DFT results

amorphous SiO2 with 4.1 OH per 100 Å² of surface, p-toluidine adsorbed, 1.45 nm² supercell by transition-state theory on optB88-vdW//r²SCAN+rVV10 (remark: not checked against measurements; one patch of a glass that a learned potential made; the slab has a lower form) => Arrhenius activation energy of molecular desorption at 250 °C 1.27 eV, log10 of the molecular desorption rate constant in s⁻¹ at 150 °C 3.4, log10 of the molecular desorption rate constant in s⁻¹ at 250 °C 6.3, log10 of the molecular desorption rate constant in s⁻¹ at 350 °C 8.3, log10 of the molecular desorption rate constant in s⁻¹ at 450 °C 9.7
otherwise H-covered Si(001)-2×1, band of the bend of SiH bonded to two Si (the higher in wavenumber of 2 such; one mode per cell) at the reacting site after the step Cl* + H* → HCl(g) (with both atoms from the first of two neighbouring top atoms that aren't dimerised (SiH-Cl and SiH-H); each site atom also has an outer H), 2.4 nm² cell by rev-vdW-DF2 (remark: the product may have lower forms) => ν̃_harm 628 cm-1
amorphous InGaZnO4 of low density (5.53 g/cm³), In atom (bonded to 5 O; 3.61 Å from the defect) at interstitial H (charge -1; as H on metal; nearest metals In at 1.9 Å, In at 2.0 Å, In at 3.6 Å, In at 3.7 Å and In at 3.7 Å) by LAK on r²SCAN geometries (remark: such values missed their lab check, which had only other elements; a learned potential made the glass; usually not the lowest form at this charge) => quadrupole coupling constant C_Q of ¹¹⁵In -215 MHz
bare Co(0001), tetrakis(dimethylamido)hafnium adsorbed on a full inhibitor layer of acetic acid (bound by AcOH → C2H3O2* + ½ H2; 6.8 per nm²), less one molecule per cell,, 1.47 nm² cell by r²SCAN+rVV10 (remark: not checked against measurements; the inhibitors move aside, over an unknown barrier) => E_ads of the molecule (negative = bound) -0.61 eV
bare Mo(110), reaction NMe2* → NMe* + CH3* (ligand's decomposition on a metal; following HNMe2 → NMe2* + H), 1.12 nm² cell by r²SCAN+rVV10 => R(N-C) in the transition-state geometry, bond broken 1.96 angstrom, lower bound on the imaginary mode frequency at the first-order saddle point 625 cm-1
orthorhombic disilicon dinitride oxide (Si2N2O) [Cmc2_1], B_{Si} center, charge +1, spin 1, about C1 symmetry, nucleus: O with 1 B at 1.42 Å and 1 Si at 1.64 Å, 2.49 Å from the atom with the most spin by r²SCAN on HSE06 geometries => ¹⁷O quadrupole coupling constant -6.11 MHz, net unpaired spin inside the atomic Voronoi polyhedron 0.097 electrons
D022 VNi3 by PBEsol + Boltzmann transport with electron-phonon scattering (remark: the same calculation in r2SCAN missed its lab check on Hall coefficients for a constant mean free path) => ordinary RH at 295 K (H ∥ a, low-field limit, negative if electron-like) 1.89 ×10⁻¹⁰ m³/C, ordinary Hall coefficient R0 in the low-field limit (T = 295 K, H ∥ c, negative for electrons) 2.46 ×10⁻¹⁰ m³/C, directional mean of the ordinary Hall coefficient for ωcτ ≪ 1 at 295 K (RH < 0 for electrons) 2.08 ×10⁻¹⁰ m³/C, phonon-limited μH at 295 K (from directional averages) 15 cm²/(V s)
Sc + Tl system (two neutral atoms in free space), lowest electronic state found, classical scattering, repulsive part of the potential, vs. center-of-mass energy by scalar-relativistic PBE0 (remark: not checked against measurements) => diffusion cross section at 100 eV 4.84 Å², diffusion cross section at 300 eV 2.95 Å², diffusion cross section at 1000 eV 1.60 Å², diffusion cross section at 3000 eV 0.847 Å²
aqueous equilibrium [Ce(H2PO4)(H2O)7]²⁺ + H2O ⇌ [Ce(HPO4)(H2O)8]⁺ + H⁺, ligand, in any protonation state: phosphate by PBE0-D3(BJ)/SMD//B3LYP-D4 with 12 explicit outer waters (remark: the same calculation in ωB97M-V/SMD missed its lab check; the method's mean absolute error on like measurements is 2.2 log units) => negative base-10 logarithm of the acid dissociation constant at 25 °C 3.3
cubic ruthenium (Ru) [Fm-3m], Pb_Ru at the (111) intrinsic stacking fault, referenced to the corresponding site in the bulk crystal by r²SCAN (VASP) (remark: not checked against measurements; the reference site may not be converged) => relative energy of the site with local hexagonal stacking at a distance of 1.1 Å from the middle of the fault 1.026 eV, E_site at d = 3.2 Å from the fault center (cubic layer) 0.290 eV, E_site at d = 5.4 Å from the fault center (cubic layer) -0.072 eV, E_site at d = 9.8 Å from the fault center (cubic layer) -0.058 eV
a Ga dangling bond (backed by three N) near the interface of SiO2 on the polar faces of Al0.25Ga0.75N, 0.6 Å into the Al0.25Ga0.75N from interface 1, the metal face, (0001), of Al0.25Ga0.75N against SiO2, total charge 0, reaction: Ga• + HCl → Ga-Cl + H by HISS (remark: one path at one site in one model; the released atom ends up bonded, not free; an end point may not be fully relaxed; may include a change elsewhere in the stack; more than one step, with one saddle converged; the path dips below its start; not checked against measurements) => activation barrier in the forward direction 0.31 eV
tetragonal Zr9Ni11 [I4/m], r2SCAN-relaxed structure by LAK + Boltzmann transport with a constant mean free path (remark: the same calculation in r2SCAN missed its lab check) => nH(295 K) from the magnitude of the mean Hall coefficient 1.08 ×10²² cm⁻³, μ_Hall/ℓ (T = 295 K, MFP ℓ in nm) 2.22 cm²/(V s)
Si–N bond cleavage in the silicon nitride cluster model Si(NHSiH3)2F-NHSiH3 by HF with acetic acid in aqueous solution, associative route in 1 M pre-associated etchant with 3 extra explicit solvent waters by PBE0-D3(BJ)/SMD//B3LYP-D4 (remark: this method missed its lab check; ωB97M-V's Si-N barriers are far below those from measured etch rates) => activation free energy at 25 °C (largest rise from the reactants or any earlier minimum) 47.9 kJ/mol, per-bond log10 TST rate (rate in s⁻¹) for 1 M preassociated etchant at T = 25 °C 4.4
an O vacancy in amorphous In-Ga-Zn oxide (In:Ga:Zn = 1:1:2) by HISS (remark: a learned potential made the glass; leaves out levels buried in the valence band; some of its traps are shallow in r2SCAN, and may ionise in a larger cell) => site-to-site standard deviation of the filled Kohn-Sham defect level, q = 0 0.40 eV
orthorhombic nickel monosilicide (NiSi) [Pnma], Al in solid solution, rich limits from the elemental reference phases or the onset of spontaneous vacancy formation, neglecting secondary compound phases by optB86b-vdW on r²SCAN geometries (remark: not checked against measurements) => activation energy for interstitial diffusion at equilibrium under Ni-rich conditions, referenced to the most stable site 4.81 eV, activation energy for interstitial diffusion at equilibrium under Si-rich conditions, referenced to the most stable site 3.82 eV
bare alpha-Al2O3(0001), ligand transfer O* + CCl4 → O-CCl3* + Cl*, which hands Cl to a top Al atom (originally bonded to 3 O), 1.37 nm² surface cell by HSE06-D3(BJ)//r²SCAN+rVV10 (remark: not checked against measurements; other bonds change too) => reaction energy referenced to the separated reactants -2.93 eV